Calculated properties

Formula; System; Theory; Remark; Isotropic ⁷³Ge hyperfine coupling a [MHz]; Axial ⁷³Ge hyperfine coupling b (A∥ = a + 2b) [MHz]
alpha-germanium; P-vacancy complex, at the measured lattice, charge 0, spin 1/2, about Cs symmetry, nucleus: Ge with 4 Ge at 2.45 to 2.46 Å, 4.16 Å from the atom with the most spin; r2SCAN on HSE06 geometries; "probably depends on the cell's size; sensitive to the k-mesh; rough, as it's sensitive to the k-mesh; the isotropic part lacks core polarization"; -7.15; -2.16